DFT results

At the r²SCAN level, an ultrathin sheet of gallium(II) telluride (both in-plane lattice constants changed by +1.5%) shows a computed energy gap of 1.70 eV.